Calculated properties

DD-PBE0 on HSE06 geometries gives a vacant Si site (VSi) in beta-Si3N4 (P6_3/m, #176) (charge -3, spin 1/2, about Cs symmetry, nucleus: N with 3 Si at 1.73 Å, 2.81 Å from the atom with the most spin) a ¹⁴N isotropic hyperfine coupling constant of 1.45 MHz, a ¹⁴N anisotropic hyperfine constant b (A∥ = a + 2b) of 0.91 MHz, a ¹⁴N nuclear quadrupole coupling constant of -2.58 MHz and a spin density integrated over the atom's Voronoi cell of 0.013 electrons.
DD-PBE0 on HSE06 geometries gives a C atom occupying an O lattice site (CO) in α-Al2O3 (charge +1, spin 1/2, about C1 symmetry, nucleus: Al with 6 O at 1.83 to 1.97 Å, 2.92 Å from the atom with the most spin) (remark: this charge is never the stable one) a ²⁷Al quadrupolar coupling constant of 5.03 MHz and a spin density integrated over the atom's Voronoi cell of 0.005 electrons.
r2SCAN+rVV10 gives MoO2Cl2 adsorbed on a full inhibitor layer of butylphosphonic acid (bound by BuPO3H2 + OH* → PC4H10O3* + H2O; 3.4 per nm²) on amorphous MoO3 with an OH density of 4.1 nm⁻², as a model of native Mo oxide (A = 1.46 nm² per cell) (remark: not checked against measurements; one patch of a glass that a learned potential made) an E_ads of the molecule (negative = bound) of -0.69 eV.
rev-vdW-DF2 gives decomposition of adsorbed CH2OH to adsorbed CH2 and adsorbed OH on the Mo(111) surface a C-O bond length in the transition state (breaking bond) of 1.90 Å, a ν_imag of the transition state (magnitude, slab frozen) of 438 cm-1, a transition-state net Bader charge of the adsorbate of -0.78 e and a ΔE_ZPE‡ for the forward reaction of -0.08 eV.